First-principles data

When ScNbO₄ (P2₁) is calculated with PBE, the mean distance from the Sc site to its 7 nearest neighbours is 2.180 Å.